First-principles data

formula  symmetry  case  theory  remark  result
ordered In₀.₅Al₀.₅Se  C2/c  (010) facet, 12.1 Å slab  TASK  -  theoretical smallest valence-to-conduction band gap at the same k-point 1.305 eV
Pt₆AuCu₅  Immm  (001) facet, 11.6 Å slab  r²SCAN+SOC  doubtful  density of electronic states g(E) within roughly 0.2 eV on either side of the Fermi level 0.883 states/eV per atom